Calculated properties

| compound | symmetry | case | method | remark | result |
|---|---|---|---|---|---|
| W4N3 | I4/mmm | at 8 GPa | PBEsol | - | average DOS within approximately ±0.2 eV of the Fermi level 0.715 states/eV per atom |
| niobium rhenium sulfide NbReS4 | - | ultrathin sheet, strained +4.8% along both in-plane axes | PBEsol | without LO-TO splitting | highest-frequency Γ mode without LO–TO splitting 423 cm^-1 |
| hexagonal potassium silver sulfide K5AgS3 | P-62m, #189 | with the lattice vectors of K5AgSe3 | PBEsol | - | electron band mass 0.30 m₀ |
| orthorhombic GeS2 | Ibam, #72 | -2.4% equibiaxial strain in (001) | rVV10 | - | hole effective mass (harmonic mean over directions) 1.415 m₀; ΔE vs. the undeformed cell 3.390 meV per atom; average of the two in-plane principal stresses (tension taken as positive) -0.946 GPa |
| tetragonal Pd2YB2C | I4/mmm, #139 | - | LAK | doubtful: it includes the strain energy of another functional's geometry | heat of formation -0.42 eV atom⁻¹ |
| tetragonal intermetallic BaPd2Bi2 | P4/mmm, #123 | - | PBEsol | - | heat of formation -0.50 eV atom⁻¹ |
| chalcopyrite LiInSe2 | I-42d | - | LDA | - | electron band mass 0.20 m₀ |
| monoclinic indium aluminum nitride InAlN2 | Cm, #8 | -0.8% equibiaxial strain in (001) | MACE-MPA-0 (machine-learned potential) | - | ΔE vs. the undeformed cell 1.312 meV per atom; average of the two in-plane principal stresses (tension taken as positive) -2.024 GPa |
| tetragonal vanadium oxide VO2 | I4/mmm, #139 | ferromagnetic (001) sheets with alternating magnetization | PBE | - | total magnetic moment per atom 0.00 μB/atom |
| orthorhombic cobalt gallium germanide Co4GaGe3 | Pmc21, #26 | - | MS2 | - | calculated band-gap energy 0.00 eV |
| AlBNSb | R3m | on the lattice of AlBNAs | PBE | - | average DOS within approximately ±0.2 eV of the Fermi level 0.139 states/eV per atom |
| cubic SnCsBr3 | Pm-3m, #221 | - | MACE-MPA-0 (machine-learned potential) | - | lowest q = 0 optical phonon frequency ν_opt (minus sign if imaginary) 17.92 cm^-1 |